DFT results

DD-r2SCAN predicts that a Li–Si defect pair (Li(Zn)–Si(Ga)) in indium gallium zinc oxide [#10] (ordered cation arrangement, most stable geometry at each charge q) (remark: the supercell may bias an open shell's anisotropy; not checked against measurements) has a lowest principal value of the elastic dipole tensor for q = +1, E_F = E_VBM (positive = expansive) of -10.6 eV, an intermediate principal component of the defect elastic dipole in charge state +1, Fermi energy at the valence-band maximum, positive for a defect that expands the host of -4.0 eV and a largest principal elastic dipole component, q = +1, Fermi level referenced to and set at the VBM (positive sign for lattice dilation) of 5.0 eV.
r2SCAN meta-GGA predicts that As at the O position (As(O)) in low quartz (silicon(IV) oxide) (energetically preferred configuration in each charge state) (remark: the spin is unsure; not checked against measurements) has a lowest principal value of the elastic dipole tensor for q = +1, E_F = E_VBM (positive = expansive) of -2.2 eV, an intermediate principal component of the defect elastic dipole in charge state +1, Fermi energy at the valence-band maximum, positive for a defect that expands the host of 5.9 eV and a largest principal elastic dipole component, q = +1, Fermi level referenced to and set at the VBM (positive sign for lattice dilation) of 11.8 eV.
DD-r2SCAN gives Ag at the Si position (Ag(Si)) in 4H-carborundum [#186] (energetically preferred configuration in each charge state) (remark: not checked against measurements) a P_min (q = 0), lowest principal value of the elastic dipole tensor P_ij (P > 0 for expansion) of 12.9 eV, a middle principal value of the elastic dipole tensor P_ij at q = 0 (positive = expands the crystal) of 12.9 eV and a highest principal component of the elastic dipole tensor, P_max (charge state 0, positive for expansion of the host) of 13.2 eV.
r2SCAN meta-GGA gives a H–O defect pair (H(i)–O(i)) in β-gallium sesquioxide (energetically preferred configuration in each charge state) (remark: not checked against measurements) a lowest principal value of the elastic dipole tensor for q = -1, E_F = E_VBM (positive = expansive) of 14.3 eV, an intermediate principal component of the defect elastic dipole in charge state -1, Fermi energy at the valence-band maximum, positive for a defect that expands the host of 19.4 eV and a largest principal elastic dipole component, q = -1, Fermi level referenced to and set at the VBM (positive sign for lattice dilation) of 21.0 eV.
DD-r2SCAN gives a vacancy of O next to interstitial H in HfSiO4 [I41/amd] (in its lowest form at each charge) (remark: the supercell may bias an open shell's anisotropy; a doubtful electronic state; not checked against measurements) a lowest principal value of the elastic dipole tensor for q = -2, E_F = E_VBM (positive = expansive) of -3.1 eV, an intermediate principal component of the defect elastic dipole in charge state -2, Fermi energy at the valence-band maximum, positive for a defect that expands the host of 4.1 eV and a largest principal elastic dipole component, q = -2, Fermi level referenced to and set at the VBM (positive sign for lattice dilation) of 10.9 eV.
HSE06 hybrid DFT gives Pd at the Zr position (Pd(Zr)) in monoclinic zirconium(IV) oxide [#14] (energetically preferred configuration in each charge state) (remark: not checked against measurements) a lowest principal value of the elastic dipole tensor for q = -2, E_F = E_VBM (positive = expansive) of -2.1 eV, an intermediate principal component of the defect elastic dipole in charge state -2, Fermi energy at the valence-band maximum, positive for a defect that expands the host of 8.0 eV and a largest principal elastic dipole component, q = -2, Fermi level referenced to and set at the VBM (positive sign for lattice dilation) of 13.1 eV.
DD-r2SCAN predicts that Co at the Ga position (Co(Ga)) in wurtzite gallium mononitride (energetically preferred configuration in each charge state) (remark: not checked against measurements) has a lowest principal value of the elastic dipole tensor for q = +1, E_F = E_VBM (positive = expansive) of -2.1 eV, an intermediate principal component of the defect elastic dipole in charge state +1, Fermi energy at the valence-band maximum, positive for a defect that expands the host of 1.0 eV and a largest principal elastic dipole component, q = +1, Fermi level referenced to and set at the VBM (positive sign for lattice dilation) of 1.0 eV.
HSE06 hybrid DFT gives a F–H defect pair (F(O)–H(i)) in m-hafnium(IV) oxide (energetically preferred configuration in each charge state) (remark: the pair may not be bound; not checked against measurements) a lowest principal value of the elastic dipole tensor for q = +2, E_F = E_VBM (positive = expansive) of -3.9 eV, an intermediate principal component of the defect elastic dipole in charge state +2, Fermi energy at the valence-band maximum, positive for a defect that expands the host of 3.7 eV and a largest principal elastic dipole component, q = +2, Fermi level referenced to and set at the VBM (positive sign for lattice dilation) of 9.3 eV.
HSE06 hybrid DFT predicts that an As–As defect pair (As(Si)–As(Si)) in diamond cubic elemental silicon (energetically preferred configuration in each charge state) (remark: the pair may not be bound) has a lowest principal value of the elastic dipole tensor for q = +1, E_F = E_VBM (positive = expansive) of 0.9 eV, an intermediate principal component of the defect elastic dipole in charge state +1, Fermi energy at the valence-band maximum, positive for a defect that expands the host of 0.9 eV and a largest principal elastic dipole component, q = +1, Fermi level referenced to and set at the VBM (positive sign for lattice dilation) of 9.6 eV.
HSE06 hybrid DFT gives the Cl interstitial (Cl(i)) in theta-aluminum(III) oxide (ground-state configuration along the migration path) (remark: not checked against measurements) a lowest principal value of the elastic dipole tensor for q = -1, E_F = E_VBM (positive = expansive) of 3.2 eV, an intermediate principal component of the defect elastic dipole in charge state -1, Fermi energy at the valence-band maximum, positive for a defect that expands the host of 28.6 eV and a largest principal elastic dipole component, q = -1, Fermi level referenced to and set at the VBM (positive sign for lattice dilation) of 40.0 eV.
r2SCAN meta-GGA predicts that Mg on Si's site in β-Si3N4 [P63/m] (in its lowest form at each charge) (remark: the supercell may bias an open shell's anisotropy; not checked against measurements) has a lowest principal value of the elastic dipole tensor for q = -1, E_F = E_VBM (positive = expansive) of 12.4 eV, an intermediate principal component of the defect elastic dipole in charge state -1, Fermi energy at the valence-band maximum, positive for a defect that expands the host of 15.0 eV and a largest principal elastic dipole component, q = -1, Fermi level referenced to and set at the VBM (positive sign for lattice dilation) of 19.7 eV.
DD-r2SCAN gives a vacancy–H defect pair (V(N)–H(i)) in wurtzite aluminium nitride (energetically preferred configuration in each charge state) (remark: not checked against measurements) a lowest principal value of the elastic dipole tensor for q = -2, E_F = E_VBM (positive = expansive) of -2.1 eV, an intermediate principal component of the defect elastic dipole in charge state -2, Fermi energy at the valence-band maximum, positive for a defect that expands the host of 10.1 eV and a largest principal elastic dipole component, q = -2, Fermi level referenced to and set at the VBM (positive sign for lattice dilation) of 12.8 eV.
DD-r2SCAN gives a F–vacancy defect pair (F(O)–V(O)) in cubic scandium sesquioxide [#206] (energetically preferred configuration in each charge state) (remark: the supercell may bias an open shell's anisotropy; not checked against measurements) a P_min (q = 0), lowest principal value of the elastic dipole tensor P_ij (P > 0 for expansion) of 0.5 eV, a middle principal value of the elastic dipole tensor P_ij at q = 0 (positive = expands the crystal) of 2.9 eV and a highest principal component of the elastic dipole tensor, P_max (charge state 0, positive for expansion of the host) of 5.4 eV.
r2SCAN meta-GGA gives Re at the In position (Re(In)) in bixbyite diindium trioxide [#206] (energetically preferred configuration in each charge state) (remark: the supercell may bias an open shell's anisotropy; not checked against measurements) a lowest principal value of the elastic dipole tensor for q = +1, E_F = E_VBM (positive = expansive) of -4.1 eV, an intermediate principal component of the defect elastic dipole in charge state +1, Fermi energy at the valence-band maximum, positive for a defect that expands the host of -3.8 eV and a largest principal elastic dipole component, q = +1, Fermi level referenced to and set at the VBM (positive sign for lattice dilation) of -3.8 eV.
r2SCAN meta-GGA predicts that Ni at the Ge position (Ni(Ge)) in tetragonal germanium(IV) oxide (energetically preferred configuration in each charge state) (remark: the supercell may bias an open shell's anisotropy; not checked against measurements) has a lowest principal value of the elastic dipole tensor for q = -2, E_F = E_VBM (positive = expansive) of 5.7 eV, an intermediate principal component of the defect elastic dipole in charge state -2, Fermi energy at the valence-band maximum, positive for a defect that expands the host of 11.0 eV and a largest principal elastic dipole component, q = -2, Fermi level referenced to and set at the VBM (positive sign for lattice dilation) of 12.9 eV.
DD-r2SCAN gives Mn at the La position (Mn(La)) in hexagonal lanthanum sesquioxide [#164] (energetically preferred configuration in each charge state) (remark: the supercell may bias an open shell's anisotropy; not checked against measurements) a P_min (q = 0), lowest principal value of the elastic dipole tensor P_ij (P > 0 for expansion) of -8.1 eV, a middle principal value of the elastic dipole tensor P_ij at q = 0 (positive = expands the crystal) of -2.3 eV and a highest principal component of the elastic dipole tensor, P_max (charge state 0, positive for expansion of the host) of 0.1 eV.
HSE06 hybrid DFT predicts that In on C's site in C [Fd-3m] (in its lowest form at each charge) has a P_min (q = 0), lowest principal value of the elastic dipole tensor P_ij (P > 0 for expansion) of 39.0 eV, a middle principal value of the elastic dipole tensor P_ij at q = 0 (positive = expands the crystal) of 50.7 eV and a highest principal component of the elastic dipole tensor, P_max (charge state 0, positive for expansion of the host) of 50.7 eV.
DFT (PBEsol) gives interstitial B in hcp Co [P63/mmc] (in the lowest form on its migration path) (remark: the same calculation in RPBE missed its lab check) an algebraically smallest eigenvalue of P_ij, the elastic dipole tensor (positive if the crystal expands) of 11.0 eV, an intermediate principal elastic dipole component (sign convention: positive = expansive) of 11.0 eV and a largest principal value of the elastic dipole tensor (positive for lattice expansion) of 12.5 eV.
DD-r2SCAN gives Rh at the Hf position (Rh(Hf)) in hafnium zirconate [#7] (alloy with ordered site occupancies, energetically preferred defect structure taken separately for each charge) (remark: not checked against measurements) a lowest principal value of the elastic dipole tensor for q = -1, E_F = E_VBM (positive = expansive) of -1.8 eV, an intermediate principal component of the defect elastic dipole in charge state -1, Fermi energy at the valence-band maximum, positive for a defect that expands the host of -0.2 eV and a largest principal elastic dipole component, q = -1, Fermi level referenced to and set at the VBM (positive sign for lattice dilation) of 6.5 eV.
DD-r2SCAN predicts that an oxygen divacancy (V(O)–V(O)) in disilicon dinitride oxide [#36] (energetically preferred configuration in each charge state) (remark: not checked against measurements) has a P_min (q = 0), lowest principal value of the elastic dipole tensor P_ij (P > 0 for expansion) of -38.0 eV, a middle principal value of the elastic dipole tensor P_ij at q = 0 (positive = expands the crystal) of -10.5 eV and a highest principal component of the elastic dipole tensor, P_max (charge state 0, positive for expansion of the host) of -7.1 eV.
r2SCAN meta-GGA gives the In–vacancy pair (In(Ir)–V(Ir)) in fcc iridium [#225] (ground-state configuration along the migration path) (remark: the same calculation in PBEsol missed its lab check) an algebraically smallest eigenvalue of P_ij, the elastic dipole tensor (positive if the crystal expands) of -4.6 eV, an intermediate principal elastic dipole component (sign convention: positive = expansive) of -0.4 eV and a largest principal value of the elastic dipole tensor (positive for lattice expansion) of 1.5 eV.
DFT (PBEsol) gives Mg on Ta's site next to a vacancy of Ta in theta-TaN [P-6m2] (in the lowest form on its migration path) (remark: not checked against measurements) an algebraically smallest eigenvalue of P_ij, the elastic dipole tensor (positive if the crystal expands) of -27.4 eV, an intermediate principal elastic dipole component (sign convention: positive = expansive) of -2.2 eV and a largest principal value of the elastic dipole tensor (positive for lattice expansion) of -0.8 eV.
r2SCAN meta-GGA gives interstitial H in MnP-type NiSi [Pnma] (in the lowest form on its migration path) (remark: not checked against measurements) an algebraically smallest eigenvalue of P_ij, the elastic dipole tensor (positive if the crystal expands) of 1.9 eV, an intermediate principal elastic dipole component (sign convention: positive = expansive) of 4.3 eV and a largest principal value of the elastic dipole tensor (positive for lattice expansion) of 4.8 eV.
r2SCAN meta-GGA gives Ni at the Sc position (Ni(Sc)) in L12 scandium trialuminide [#221] (remark: not checked against measurements) an algebraically smallest eigenvalue of P_ij, the elastic dipole tensor (positive if the crystal expands) of -4.6 eV, an intermediate principal elastic dipole component (sign convention: positive = expansive) of -4.6 eV and a largest principal value of the elastic dipole tensor (positive for lattice expansion) of 0.5 eV.